Calculated properties

formula  space group  system  experimental value  functional  remark  result
Sc4Sb2AsTe  P2/m  Ga_{Sc} (next to 2 As, 3 Sb and 1 Te), 1 out of 16  -  SOGGA  doubtful: it includes the strain energy of another functional's geometry  substitutional energy 2.8 eV
Pt2SSe3  -  Sb substituting for Se (site 5 of 6) in a sheet, 5.56% Sb  -  HSE06  -  calculated largest energy gap near the Fermi level 1.643 eV; calculated E_LUMO − E_HOMO 0.000 eV
NaTlCdTe2  C2/m  V_{Tl}^{0}, 30-atom supercell  -  HSE06  doubtful: the k-mesh, or the interpolation on it, may be too coarse  calculated largest energy gap near the Fermi level 1.667 eV
BaRh2Sb(10-10) slab  R-3m  5.2 Å thick layer  -  HSE06  -  calculated electronic band gap 0.0 eV
In3Ga2P4As  Cm  V_{P}^{0} (site 2 of 4), 30-atom host supercell, chemical potentials taken from the elemental phases  -  GGA-PBEsol  doubtful  E_f 2.6 eV
LaAu  Pnma  (001) surface, 8.9 Å film  -  r²SCAN  -  DOS within ~0.2 eV of E_F 0.966 states/eV per atom
Mg2Cd2Se3Te  Cm  V_{Cd}^{0} (next to 2 Se and 2 Te), 32-atom supercell  -  GW (G0W0@PBE)  -  calculated largest energy gap near the Fermi level 1.927 eV; calculated E_LUMO − E_HOMO 1.927 eV
B19 MoPt(110) slab  -  7.0 Å thick layer  -  r²SCAN  -  work function φ 4.7 eV
Tl3SCl  C2/m  -  -  rMS-RPBEl  -  calculated largest energy gap near the Fermi level 0.380 eV; calculated E_LUMO − E_HOMO 0.380 eV
Au2PdSn  I-4m2  -  -  MACE-MPA-0 (machine-learned potential)  -  average volume per atom 18 Å³/atom
Rb2GeClIBr2  Immm  -  -  r²SCAN  -  hole effective mass (harmonic mean over directions) 0.124 m_0
La3CrAlS7  P6_3  -  -  PBEsol+DMFT  -  highest long-lived on-site d-electron moment in the paramagnetic (PM) phase 3.800 μB; maximum equal-time d-shell moment 3.938 μB
MnCu4S5  I-4  -  -  PBEsol+DMFT  -  calculated electronic band gap 0.0 eV
Cu3Au-type CrPt3  -  Nb_{Pt}, 1 out of 24  -  GGA-PBEsol  -  DOS within ~0.4 eV of E_F 1.020 states/eV per atom; spin polarization near E_F 52.63 %; net spin magnetic moment per cell 21.71 μB; largest single-site spin moment (m_max) 2.813 μB
Zr2AuAg  I4/mmm  In_{Au}, 1 out of 8  -  HSE06  -  substitutional energy 0.1 eV
PtAg2(10-11) slab  P-3m1  4.6 Å thick layer  -  HSE06  -  work function φ 4.9 eV
manganese tetrachloride  P2/c  V_{Cl}^{0} (1-fold site), 30-atom supercell  -  mBEEF  -  net spin magnetic moment per cell 19 μB; largest single-site spin moment (m_max) 3.753 μB
Ge6TeSe2S3  P1  -  -  PBEsol+SOC  doubtful: it includes the strain energy of another functional's geometry  mixing enthalpy with respect to Cm Ge6TeSe5 and Cm Ge6TeS5 4.694 meV atom⁻¹
Ti2TaB6  P-31m  Ta_{Ti}^{0}, 54-atom supercell  -  HSE06  -  DOS within ~0.4 eV of E_F 0.188 states/eV per atom
Cd4MnS4Se(100) slab  I-4  13.8 Å thick layer  -  HSE06  -  CBM depth below vacuum 4.5 eV
CaTl2Br4  C2/m  -  -  PET-OMAD-S (machine-learned potential)  -  formation energy per atom -1.4 eV per atom
FePt2Cu  Pmmm  Mn_{Fe}, 1 out of 8  -  GGA-PBEsol  -  DOS within ~0.4 eV of E_F 0.733 states/eV per atom; spin polarization near E_F 7.18 %; net spin magnetic moment per cell 0.336 μB; largest single-site spin moment (m_max) 3.712 μB
La6Al2O  Fm-3m  neutral La interstitial, 36-atom cell, from the pure elements  -  r²SCAN+D3(BJ)  doubtful: it includes the strain energy of another functional's geometry  E_f 1.4 eV
LaPdTl  P31m  La_{Pd}^{0} (9-fold site), 27-atom host supercell, chemical potentials taken from the elemental phases  -  r²SCAN+SOC  doubtful: it includes the strain energy of another functional's geometry  E_f 3.0 eV
Ti5Ru6Sb  Immm  -  -  SevenNet-l3i5 (machine-learned potential)  -  G_VRH 60.08 GPa; VRH-averaged elastic modulus E 166.4 GPa; ν (Hill average) 0.385; longitudinal sound speed in the polycrystalline material 6.005 km/s; aggregate shear-wave velocity V_S 2.594 km/s; θ_D^el 353.8 K
YAlO3  Pnma  Cr substituting for Al, 1 in 8  -  r²SCAN  -  net spin magnetic moment per cell 3 μB; largest single-site spin moment (m_max) 2.499 μB
quadruple perovskite YCr4Cu3O12  -  Mn_{Cr}, 1 out of 8  -  GGA-PBEsol  -  DOS within ~0.4 eV of E_F 0.401 states/eV per atom; spin polarization near E_F 63.27 %; net spin magnetic moment per cell 13.03 μB; largest single-site spin moment (m_max) 2.410 μB
Pd3AuTe8  C2/m  -  -  r²SCAN  -  DOS within ~0.4 eV of E_F 0.474 states/eV per atom
ilmenite nickel titanate  R-3  -  ordered moment 2.25 μB (ilmenite, for Ni)  HSE06  not the ground state  calculated largest energy gap near the Fermi level 4.079 eV; calculated E_LUMO − E_HOMO 4.079 eV; largest single-site spin moment (m_max) 1.740 μB
copper molybdate-III(100) slab  P-1  4.6 Å thick layer  -  HSEsol  not the ground state; doubtful: this k-mesh is coarse for a metal  ionization potential (IP) 6.2 eV
L21 MgNi2Sb(110) slab  -  8.6 Å thick layer  -  r²SCAN  doubtful  DOS within ~0.2 eV of E_F 0.495 states/eV per atom
CdZn2S2Se  R3m  -  -  HSE06  -  length of lattice vector a 3.980 Å; length of lattice vector c 29.82 Å; mass density 4.702 g/cm³; average distance from each atom to its closest neighbor 2.416 Å; shortest interatomic distance 2.348 Å